At the r2SCAN level, the (01-12) surface of BaZr4(PO4)6 (space group R-3) (ending in P over O) shows a displacement of surface phosphorus atoms away from the middle of the slab of -1.53 Å.

At the r2SCAN level, the (1 0 0) surface plane of Ba5Sr4In4 (space group I4/m, tetragonal) (terminated by half a layer of Ba over BaSrIn) shows a displacement of surface barium atoms away from the middle of the slab of -0.01 Å.

According to r2SCAN+U, the (0 0 1) surface plane of BaCoTeO6 (space group C2, monoclinic) (terminated by half a layer of Ba over 3 O) has a displacement of surface barium atoms away from the middle of the slab of -0.44 Å.

At the r2SCAN level, the (0 1 1) surface plane of SrFe2OS2 (space group Pmmn, orthorhombic) (terminated by FeS2 over Sr) shows a displacement of surface iron atoms away from the middle of the slab of -0.17 Å.

According to r2SCAN, the (0 0 1) surface plane of DyNi2P2 (space group I4/mmm, tetragonal) (terminated by half a layer of Dy over P) has a displacement of surface dysprosium atoms away from the middle of the slab of -0.26 Å.

At the r2SCAN level, the (1 1 1) surface plane of C15 CaPt2 (terminated by half a layer of Pt over Ca) shows a displacement of surface platinum atoms away from the middle of the slab of -0.06 Å.

According to r2SCAN, the (1 0 0) surface plane of Ti2MoSn (space group P4/mmm, tetragonal) (terminated by half a layer of MoSn over 2 Ti) has a displacement of surface molybdenum atoms away from the middle of the slab of -0.30 Å and a displacement of surface tin atoms away from the middle of the slab of -0.01 Å.

At the r2SCAN level, the (10-14) surface plane of AgSn2(PO4)3 (space group R-3c, rhombohedral) (terminated by O over O and Sn) shows a displacement of surface oxygen atoms away from the middle of the slab of -0.47 Å.

At the r2SCAN level, the (0 0 1) surface plane of CdSb-type ZnAs (terminated by Zn over As) shows a displacement of surface zinc atoms away from the middle of the slab of -0.67 Å.

According to r2SCAN, the (0 0 1) surface plane of Ba3Pt4Al4 (space group Cmcm, orthorhombic) (terminated by half a layer of Ba over Pt) has a displacement of surface barium atoms away from the middle of the slab of -0.19 Å.

At the r2SCAN+U level, the (0 0 1) surface plane of Rb2CoF4 (space group I4/mmm, tetragonal) (terminated by RbF over CoF2) shows a displacement of surface rubidium atoms away from the middle of the slab of -0.01 Å and a displacement of surface fluorine atoms away from the middle of the slab of -0.01 Å.

According to r2SCAN+rVV10, the (201) surface of orthorhombic Bi2Se3 (space group Pnma) (ending in Se over Bi) has a displacement of surface selenium atoms away from the middle of the slab of -0.10 Å.

According to r2SCAN+U+rVV10, the (0 1 1) surface plane of MnSb2F12 (space group P-1, triclinic) (terminated by F over F and F) has a displacement of surface fluorine atoms away from the middle of the slab of 1.41 Å.

At the r2SCAN level, the (0 0 1) surface plane of Cu4TiS4 (space group I-42m, tetragonal) (terminated by Cu over 2 S) shows a displacement of surface copper atoms away from the middle of the slab of -2.26 Å.

At the r2SCAN level, the (0 1 0) surface plane of monoclinic InTaO4 (terminated by 2 O over In) shows a displacement of surface oxygen atoms away from the middle of the slab of 0.01 Å.

At the r2SCAN level, the (11-2) surface of BaMg2Si2O7 (space group C2/c) (ending in Ba (out of BaO) over Ba, O (out of BaO) and 4 O) shows a displacement of surface barium atoms away from the middle of the slab of -0.33 Å.